| Compound | Symmetry | Case | Theory | Remark | Result | experiment |
|---|---|---|---|---|---|---|
| orthorhombic SiS2 | Ibam | - | DFT-r2SCAN | - | calculated max. energy gap near EF 3.128 eV; calculated ε(lowest unoccupied) − ε(highest occupied) 3.128 eV | - |
| cubic TiSrO3 | - | - | HISS | - | calculated max. energy gap near EF 4.048 eV; calculated ε(lowest unoccupied) − ε(highest occupied) 4.048 eV | band gap 3.3 eV (perovskite) |
| Zn2Cd3BeTe6 | P1 | - | DFT-HSE06 | - | calculated max. energy gap near EF 1.972 eV; calculated ε(lowest unoccupied) − ε(highest occupied) 1.972 eV | - |
| Fe3Na3Se6H2O22 | P1 | dopants close together | DFT-HSE06 | doubtful | calculated max. energy gap near EF 1.115 eV | - |
| ZnMnSiO5 | P-1 | - | HISS | not the ground state | calculated max. energy gap near EF 3.733 eV; calculated ε(lowest unoccupied) − ε(highest occupied) 3.733 eV; largest on-site spin moment 2.791 Bohr magnetons | - |
| K2RbI3 | Immm | - | DFT-HSE06 | - | calculated max. energy gap near EF 4.843 eV; calculated ε(lowest unoccupied) − ε(highest occupied) 4.843 eV | - |
| NiAs-type BaO | P63/mmc | - | DFT-HSE06 | - | calculated max. energy gap near EF 3.802 eV; calculated ε(lowest unoccupied) − ε(highest occupied) 3.802 eV | BaO (phase not stated): band gap 3.98 eV (2 K, direct, at X) |
| SiO2 | C2/m | N substituting for O (site 2 of 8), 1 in 24 | DFT-HSE06 | - | calculated max. energy gap near EF 3.329 eV; calculated ε(lowest unoccupied) − ε(highest occupied) 2.828 eV; net magnetic moment of the simulation cell (spin only) 1 Bohr magnetons; largest on-site spin moment 0.612 Bohr magnetons | undoped SiO2 (quartz, P3121): band gap 9.0 eV (approximate) |